Computed values

## Sb-for-Si substitution at the (114)[1-10] symmetric tilt grain boundary in WSi<sub>2</sub> with the C11b structure, solute replacing Si at 0.7 Å from the GB plane, coverage of 1 atom per 0.82 nm²
r2SCAN meta-GGA results
remark: not checked against measurements
solute segregation energy, referenced to a substitutional site in bulk WSi<sub>2</sub> (negative values favour segregation): -0.07 eV

## W substituting for Si at the tetragonal WSi<sub>2</sub>(110)/Ta-terminated WC-type TaN(0001) coincidence interface, single antisite per 0.71 nm², domain-matched 4:9 in surface cells, rotated 0.2°, residual strain of 3.1% and 2.3% in the TaN
DFT (PBEsol) results
remark: not checked against measurements; an idealized interface, with no sites tried inside the TaN
energy change on moving the solute from a substitutional site in bulk WSi<sub>2</sub> to the most stable segregation site: -3.04 eV

## Cl substituting for W at the coincidence interface of tetragonal WSi<sub>2</sub>(110) with N-terminated TiN(111), solute on the most compressed W site, one per 0.71 nm², 4:9 cell match, 0.2° rotation, TiN strain 1.2% and 0.4%
r2SCAN meta-GGA results
remark: not checked against measurements; an idealized interface, with no sites tried inside the TiN; the solute relaxes over 1 Å off that site
solute segregation energy, referenced to a substitutional site in bulk WSi<sub>2</sub> (negative values favour segregation): -4.91 eV

## Cl substituting for W at the coincidence interface of tetragonal WSi2(110) with Si-terminated 3C-SiC(111), solute on the most open W site, one per 0.71 nm², 4:9 cell match, 0.2° rotation, SiC strain -1.7% and -2.5%
r2SCAN meta-GGA results
remark: not checked against measurements; an idealized interface, with no sites tried inside the SiC; the solute relaxes over 1 Å off that site
solute segregation energy, referenced to a substitutional site in bulk WSi<sub>2</sub> (negative values favour segregation): -4.03 eV